## alpha-quartz silica (space group P3_221), C atom occupying a Si lattice site next to an interstitial K atom, charge +1, atom: O with 1 C at 1.43 Å, 1 Si at 1.66 Å and 1 K at 2.39 Å, 1.4 Å from the defect
DFT (r2SCAN) results
ground-state Bader charge of O: -1.40 e
Bader charge difference Δq of O (defective minus pristine crystal): 0.22 e